Computed values

Formula & Space group & Theory & Remark & Total magnetic moment per atom [μ_B/atom] & experiment \\
\hline
monoclinic Na$_2$TiO$_3$ & C2/c & r²SCAN & - & 0.00 & - \\
Y3Pd2Si3 & Cmcm & r²SCAN & - & 0.00 & - \\
tetragonal U$_2$Pt$_2$In & P4/mbm & r²SCAN & the magnetic order is undecided & 0.00 & - \\
monoclinic Bi$_2$MgMnO$_6$ & P2$_1$/c & r²SCAN & - & 0.00 & - \\
orthorhombic K$_2$ZnGeO$_4$ & Pca2$_1$ & r²SCAN & - & 0.00 & - \\
ScCrO3 & R3c & r²SCAN & - & 0.00 & - \\
perovskite SrIrO$_3$ & Pnma & r²SCAN & - & 0.20 & - \\
orthorhombic SrPb$_2$Cl$_6$ & Pnma & r²SCAN & - & 0.00 & - \\
α-Fe$_2$O$_3$ & - & r²SCAN & - & 0.00 & saturation moment per atom = 0.002 μB (α (hematite), in a saturating field, along perpendicular to [111], weak ferromagnetic moment of canted antiferromagnet) \\
tetragonal ZnCo$_3$Fe$_8$O$_{16}$ & P$\bar{4}$m2 & r²SCAN & the magnetic order is undecided & 1.09 & - \\
monoclinic HgGeS & P2$_1$/m & r²SCAN+rVV10 & - & 0.00 & - \\
NaLiNi2I2O12 & P2 & r²SCAN+U+rVV10 & - & 0.00 & - \\
tetragonal Al$_4$SnBi$_2$Te & I$\bar{4}$2m & r²SCAN+rVV10 & - & 0.00 & - \\
AgSbS & Pnma & r²SCAN & - & 0.00 & - \\
rhombohedral Hf$_2$V$_2$C$_3$ & R$\bar{3}$m & r²SCAN & - & 0.00 & - \\
rhombohedral Sr$_2$PdGa & R3m & optB86b-vdW & - & 0.00 & - \\